[TM] K2TaAlO6 (P4/mmm), P4/mmm order with 33% unlike pairs (remark: doubtful: it includes the strain energy of another functional's geometry): energy relative to the Fm-3m order = 33.52 meV/atom